According to HISS, the Hg_Hf defect in monoclinic HfO2 [P21/c, no. 14] (net spin 1 μB at charge -3 and 0 μB at charge -4, in a metastable form at charge -4) (remark: one charge is never the lowest (negative U); the host also self-traps holes; such values missed their lab check) has a vertical emission energy for radiative hole capture at charge state -4 of 3.63 eV.